{"formula": "CoAg", "sg": "P-6m2", "case": "(11-20) surface, 6.7 Å film", "xc": "GGA-PBEsol", "surface formation energy [J/m^2]": 1.28}
{"formula": "ordered InAs₀.₅P₀.₅(11-20) surface", "sg": "P3m1", "case": "t_film = 4.2 Å", "xc": "r2SCAN+rVV10", "remark": "doubtful: it includes the strain energy of another functional's geometry", "surface formation energy [J/m^2]": 0.59}
{"formula": "B20 FeSi(001) surface", "case": "t_film = 11.0 Å", "xc": "PET-OMat-S (machine-learned potential)", "surface formation energy [J/m^2]": 2.22}
{"formula": "delta-WC(11-20) surface", "case": "t_film = 5.8 Å", "xc": "SevenNet-l3i5 (machine-learned potential)", "surface formation energy [J/m^2]": 4.39, "measured": "WC (P-6m2): mean surface energy = 2.8 J/m²"}
{"formula": "YCu₂Ge₂(100) surface", "sg": "I4/mmm", "case": "t_film = 6.0 Å", "xc": "GGA-PBEsol", "surface formation energy [J/m^2]": 1.60}
{"formula": "η2-AlCu(100) surface", "case": "t_film = 13.7 Å", "xc": "GGA-PBEsol", "surface formation energy [J/m^2]": 1.57}
{"formula": "Li2HOI", "sg": "Pnma", "case": "(001) surface, 13.0 Å film", "xc": "PW91", "remark": "doubtful: it includes the strain energy of another functional's geometry", "surface formation energy [J/m^2]": 0.19}
{"formula": "orthorhombic WP₂(010) surface", "case": "t_film = 11.1 Å", "xc": "LDA", "surface formation energy [J/m^2]": 1.82}
{"formula": "PbZnS₂(010) surface", "sg": "Cm", "case": "t_film = 3.8 Å", "xc": "PW91", "remark": "doubtful: the cells may differ in a second way, such as a distortion that only some of them made, so their differences needn't come from the stated change", "surface formation energy [J/m^2]": 0.11}
{"formula": "Ag", "sg": "Fm-3m", "case": "(001) surface, 6.1 Å film", "xc": "rev-vdW-DF2", "remark": "doubtful: it includes the strain energy of another functional's geometry", "surface formation energy [J/m^2]": 1.08, "measured": "Ag (Fm-3m): mean surface energy = 1.12 J/m² (at the melting point)"}
{"formula": "TiWGe(10-10) surface", "sg": "P-62m", "case": "t_film = 18.2 Å", "xc": "PET-OMat-S (machine-learned potential)", "surface formation energy [J/m^2]": 2.10}
{"formula": "C49 TiSi₂(100) surface", "sg": "Cmcm", "case": "t_film = 7.0 Å", "xc": "GGA-PBEsol", "surface formation energy [J/m^2]": 2.23}